Calculated properties

H atom in an interstitial position near the boundary between orthorhombic HfO2(100) and amorphous Al2O3, 6.3 Å from interface 2 on the orthorhombic HfO2 side, q = +1: bonded to 1 O, q = -1: bonded to 2 Hf; HISS (remark: one site in one model; a metastable level in HSE06; the H stays a proton, with its electrons on the stack's own atoms; the same calculation in HSE06 missed its lab check); trap level E_t(0/-1) referenced to E_V of orthorhombic HfO2 2.88 eV
HfZrO4 in Pc, Ga on Hf's site next to La on Zr's site, polar orthorhombic phase, Hf and Zr in alternate (001) planes, charge -1, spin 1/2, about C1 symmetry, nucleus: La with 8 O at 2.32 to 2.78 Å, part of the defect, 4.43 Å from the atom with the most spin; DD-PBE0 on HSE06 geometries (remark: this charge is never the stable one); spin density integrated over the atom's Voronoi cell 0.016 electrons
added chlorine atom in amorphous TiSi, results from individual cells averaged; DFT (r2SCAN) (remark: not checked against measurements; a site's energy may be too low, if the glass itself settled; a most stable site has a host atom moved to another place, and a lower one may have been missed; a learned potential made the glass); ΔE_ZPE for the solution energy at the most stable site from Cl2(g) 0.03 eV
the gas-phase ligand exchange CrO2Cl2 + Al(N(CH3)2)3 → CrO2(N(CH3)2)Cl + Al(N(CH3)2)2Cl; r2SCAN-D4//ωB97X-D3(BJ) (remark: not checked against measurements; part of the path wasn't followed, so the barrier may be higher); activation enthalpy at 298 K relative to the separated reactants on the singlet surface -47.5 kJ mol⁻¹
CH3C(C)NC adsorbed on the AlCl-precovered (3.3 nm⁻²), Al/Co-terminated CoAl(110) surface, 0.91 nm² surface supercell; optB88-vdW//rev-vdW-DF2 (remark: the same calculation in rev-vdW-DF2 missed its lab check on clean surfaces; the program warned about an electronic state); E_ads − E_ads(clean surface), positive if weaker -0.15 eV
a-In–Ga–Zn–O with cation ratio In:Ga:Zn = 4:1:1, O atom (bonded to 2 In and 1 Ga; 3.20 Å from the defect) at an O vacancy (charge 0; the missing O was bonded to 3 In; nearest metals In at 1.7 Å, In at 2.1 Å, In at 2.5 Å, In at 3.1 Å and In at 3.1 Å); DFT (r2SCAN) (remark: such values missed their lab check; a learned potential made the glass; it may ionize in a larger cell); NQCC C_Q for ¹⁷O 4.68 MHz; EFG asymmetry parameter η 0.74
AlN, yttrium–oxygen complex (Y_Al–O_N), charge 0, spin 1/2, about C1 symmetry, nucleus: Y with 4 N at 2.14 to 2.92 Å and 1 O at 2.22 Å, part of the defect, 2.99 Å from the atom with the most spin; r2SCAN on HSE06 geometries (remark: this charge is never the stable one); spin density integrated over the atom's Voronoi cell 0.225 electrons
γ-polytype InSe (R3m) where As occupies 3.12% of the Se sites, dopant density 5.3 × 10²⁰ cm⁻³, bulk van der Waals crystal, ordered neutral dopants on the site next to 3 In in the layer's lower half along z, lattice fixed at undoped-host r2SCAN+rVV10 values, 3m site, without spin-orbit coupling; r2SCAN on r2SCAN+rVV10 geometries (remark: not checked against measurements; another form is close in energy, and other methods may prefer it); valence band maximum minus Fermi energy for the pristine crystal with an equal number of holes in the rigid-band picture 0.312 eV; Fermi-level density of states N(E_F) for the same number of holes in rigid host bands 2.9e+21 per eV per cm³
CaAg2 in Imma; PBEsol + Boltzmann transport (remark: the same calculation in r2SCAN missed its lab check); λ_a at 295 K, electron mean free path from (ρλ)_a/ρ_ph,a 21.9 nm; electron mean free path λ along b at 295 K, from the ρλ product and the phonon-limited resistivity 18.7 nm; electron mean free path λ along c at 295 K, from the ρλ product and the phonon-limited resistivity 20.3 nm; current-weighted electron mean free path along the a axis at 295 K 22.8 nm; current-weighted electron MFP along b at 295 K 20.3 nm; λ_e along c (current-weighted, T = 295 K) 20.9 nm
gaseous TeH(OtBu), name: (tert-butoxo)hydridotellurium; G0W0@ωB97X-D3(BJ)//ωB97X-D3(BJ) (remark: not checked against measurements); ionization energy of occupied level 8, counted from the highest, degenerate levels grouped 14.2 eV; ionization energy of occupied level 9, counted from the highest, degenerate levels grouped 15.5 eV; ionization energy of occupied level 10, counted from the highest, degenerate levels grouped 16.0 eV; ionization energy of occupied level 11, counted from the highest, degenerate levels grouped 17.9 eV; ionization energy of occupied level 12, counted from the highest, degenerate levels grouped 20.2 eV; ionization energy of occupied level 13, counted from the highest, degenerate levels grouped 22.5 eV
the aqueous cleavage of the Hf-O bond of Hf(OH)3-OHf(OH)3 (a cluster model of HfO2) by water, no further explicit waters, etchant at 1 mol/L, hydrolysis; LC-ωPBE-D3(BJ)/SMD//B3LYP-D4 (remark: this method missed its lab check; includes the metal's uptake of water; the metal may hold too few waters; forms with a further bridge, which can be much lower, were left out); reactant-complex free energy at 25 °C, referenced to the free reactants -15.6 kJ mol⁻¹; ΔG(separated reactants → TS) at 25 °C for Hf–O rupture 35.2 kJ mol⁻¹; G(product complex) − G(separated reactants) at 25 °C 33.2 kJ mol⁻¹
Ru2Al3 in I4/mmm, vacancy-mediated lanthanum diffusion, substitutional on the Al site, paired with V_Al; RPBE on r2SCAN geometries (remark: not checked against measurements); binding energy of the solute–vacancy pair (positive values mean binding) 1.43 eV
IrO2 in P42/mnm, interstitial carbon diffusion, C replacing O at rest, the O atom expelled, slowest in-plane direction of (001); r2SCAN+rVV10 + harmonic transition-state theory on rescaled r2SCAN geometries and vibrations (remark: not checked against measurements; most of the impurity would be trapped at vacancies, so a measured diffusivity would be lower); log₁₀[D(100 °C)/(m² s⁻¹)] -31.8; log₁₀[D(400 °C)/(m² s⁻¹)] -20.6; log₁₀[D(800 °C)/(m² s⁻¹)] -15.5; Arrhenius activation energy E_a of diffusion at 400 °C 1.84 eV; log10 D_0 (D_0 in m²/s, T = 400 °C) -6.8
amorphous In-Ga oxide (In:Ga = 3:1), O atom (bonded to 4 In; 2.99 Å from the defect) at interstitial H (charge +1; as a hydroxyl; nearest metals In at 2.4 Å, In at 2.6 Å, Ga at 2.8 Å, In at 2.8 Å and In at 3.0 Å); DFT (r2SCAN) (remark: not checked against measurements; a learned potential made the glass; includes a lasting rearrangement of the glass; without the cell's charged background, about 0.2 eV higher per unit of positive charge; with the core hole its sign may differ); initial-state ΔBE(O 1s) vs. the O mean in the defect-free film -0.01 eV; O 1s binding energy shift in the initial-state approximation, relative to the same atom without the defect 0.28 eV
gaseous Fe(CO)5⁻, doublet, in loosely held pieces, anion of: pentacarbonyliron; ωB97X-D3(BJ); Hirshfeld charge on Fe -0.16 e; Hirshfeld ρ_s(Fe) 0.82
Ga on In's site beside a vacancy of Se in free-standing monolayer InSe; hybrid DFT (HSE06) (remark: a charge is only barely stable; such values missed their lab check); (0/-) CTL above the VBM 2.18 eV; (0/-) CTL below the CBM 0.09 eV; defect level ε(0/-1) with respect to the vacuum level -4.25 eV; (-/2-) CTL above the VBM 2.77 eV; (-/2-) CTL below the CBM -0.51 eV; defect level ε(-1/-2) with respect to the vacuum level -3.66 eV